Simulation summary

PBEsol run on monoclinic B5AlSb6 (space group #8) finished: ρ_calc = 5.724 g/cc, mean nearest-neighbour (NN) spacing = 2.295 Å, lattice constant a = 12.64 Å, b-axis length = 3.789 Å, c-axis lattice parameter = 10.87 Å, cell angle beta (conventional cell) = 115.3 degrees